| Crystal | Symmetry | System | Functional | Result | expt. |
|---|---|---|---|---|---|
| CdHg2Te3 | P3m1 | Sb substituting for Te (next to 1 Cd and 3 Hg), 1 in 12 | PET-OMat-S (machine-learned potential) | substitutional energy 0.91 eV | - |
| As1 Ga1 In1 N1(11-20) surface | No. 156 | 7.5 Å film | r2SCAN+rVV10 | E_vac − E_VBM 5.31 eV | - |
| ferroelectric lithium tantalate | - | - | DFT-PBEsol | calculated bandgap energy 3.63 eV | band gap 4.7 eV |
| Cl1 Cs1 I1 Tl1 | No. 99 | - | DFT-PBEsol | electron effective mass 0.35 m_e | - |